{"formula": "diindium tritelluride(0001)", "sg": "R-3c, #167", "case": "t_film = 10.0 Å", "xc": "HSE06", "remark": "doubtful: this k-mesh is coarse for a metal", "electron affinity χ [eV]": 5.23}